| compound | space group | theory | result |
|---|---|---|---|
| MgCu₂O₄ | Cmcm | DFT-r2SCAN | electron density-of-states effective mass 2.3 m_0; N_c at room temperature 9e+19 cm^-3; energy separation to the next conduction band of the same spin 0.10 eV; effective mass of holes 2.2 m_0; m*_DOS,h 2.5 m_0; effective valence band density of states (300 K) 1e+20 cm^-3 |
| KCo2SbCl8 | R-3 | r²SCAN+U+rVV10 | formation energy -1.16 eV/atom |
| Pt3GeSi2 | P21/m | DFT-r2SCAN | imaginary part of the interband dielectric function at 3 eV 16; imaginary part of the interband dielectric function at 5 eV 10 |
| Pt₂BaS₃ | P4₁2₁2 | DFT-r2SCAN | first-neighbor distance r(Pt–S) 2.32 angstrom; first-neighbor distance r(Ba–S) 3.08 angstrom |
| NiLa₂Si | Amm2 | DFT-r2SCAN | N_5d(E_F) of La in states/(eV·La atom) 0.76; N_4f(E_F) of La in states/(eV·La atom) 0.079; N_3d(E_F) of Ni in states/(eV·Ni atom) 0.35; N_3p(E_F) of Si in states/(eV·Si atom) 0.29 |
| Al₂ZnPd₅ | I4/mmm | DFT-r2SCAN | N_4d(E_F) of Pd in states/(eV·Pd atom) 0.25; N_3d(E_F) of Zn in states/(eV·Zn atom) 0.006; N_3p(E_F) of Al in states/(eV·Al atom) 0.38 |
| Sn₃AlIr₂Ca₂ | Cm | DFT-r2SCAN | electron occupation of the 5d subshell per iridium atom 8.3; Ir 5d-band center vs. E_F (occupied states) -2.65 eV; electron occupation of the 3p subshell per aluminum atom 2.3; Al 3p-band center vs. E_F (occupied states) -3.13 eV; electron occupation of the 5s subshell per tin atom 1.5; Sn 5s-band center vs. E_F (occupied states) -7.71 eV |
| PtK₂RbO₂ | Pnnm | DFT-r2SCAN | band gap pressure coefficient -14.2 meV/GPa; theoretical hydrostatic deformation potential of the gap (dE_g/dlnV) 0.36 eV; theoretical hydrostatic deformation potential of the lowest direct gap (dE/d ln V) 0.22 eV; normalized volume derivative of the magnetic moment, (V/M)(dM/dV) 0.11; B 25.3 GPa |
| Al₆PtTb₂Si₄ | R-3m | DFT-r2SCAN | electron occupation of the 5d subshell per terbium atom 2.2; Tb 5d-band center vs. E_F (occupied states) -2.99 eV; electron occupation of the 5d subshell per platinum atom 9.0; Pt 5d-band center vs. E_F (occupied states) -4.82 eV; electron occupation of the 3p subshell per aluminum atom 2.0; Al 3p-band center vs. E_F (occupied states) -4.54 eV |
| SnNi₃La₂Ge₄ | P-4m2 | DFT-r2SCAN | Fermi-level density of states 0.35 per eV per atom |
| SnSc₃ | P6₃/mmc | DFT-r2SCAN | Sc-site V_zz -1.54 ×10²¹ V/m²; Sc quadrupolar asymmetry parameter η_Q 0.43; absolute value of the nuclear quadrupole coupling constant of scandium 8.21 MHz; Sc NQR frequency ν_NQR (highest line) 1.73 MHz; Sn-site V_zz -0.15 ×10²¹ V/m²; Sn quadrupolar asymmetry parameter η_Q 0.00 |
| Nb₂Li₆O₇ | P-1 | r²SCAN+SOC | spin-orbit-induced spin splitting in the valence band 0.00 meV; k-linear spin-splitting coefficient of the valence band 0.00 eV Å; conduction-band spin splitting 0.00 meV; conduction-band spin-splitting coefficient α 0.00 eV Å |